compound  system  theory  average distance between the defect B and its 4 neighbouring Si atoms in a supercell of 64 lattice sites sampled at a single k-point [Å]
zincblende Si0.5Ge0.5  B at the Ge position, atomically ordered alloy, net charge -1, point symmetry -43m  PBEsol at r2SCAN's lattice  2.090
diamond cubic Si  complex formed by substitutional B and Mn at an interstitial site, trigonal C_3v center, charge q = +1  RPBE at r2SCAN's lattice  2.144